{"compound": "Ba3P2O8", "space_group": "R-3m, rhombohedral", "method": "DD-RSH-CAM", "calculated minimum direct band gap [eV]": 9.243}
{"compound": "AgBi2Sc3Se8", "space_group": "R3m, rhombohedral", "method": "MACE-MPA-0 (machine-learned potential)", "elastic stiffness constant C44 [GPa]": 6.17, "polycrystalline Poisson's ratio ν (Hill average)": 0.408, "polycrystalline longitudinal sound velocity [km/s]": 3.160, "polycrystalline transverse sound velocity [km/s]": 1.248, "elastic Debye temperature θ_D [K]": 138.3}
{"compound": "RbBiSe2", "space_group": "R-3m", "method": "PBEsol", "effective mass of electrons [m_0]": 0.17}
{"compound": "LiKS", "space_group": "P63/mmc, hexagonal", "method": "MS2", "calculated minimum direct band gap [eV]": 3.300}